rev-vdW-DF2 gives the band of the twist of CH2 bonded to C and Si (mixed with the rock of CH3 bonded to C; the lower in wavenumber of 2 such; one mode per cell) at the reacting site after the step Si-H* + Si(nPr)(OMe)3 → Si-Si(nPr)(OMe)2* + MeOH on hydrogen-terminated silicon (100)-(2×1) with one hydrogen atom at each end of every dimer (1.2 nm² supercell) (remark: not checked against measurements; the product may have lower forms) an I_IR per cell (E ⊥ surface) of 4.7 km/mol.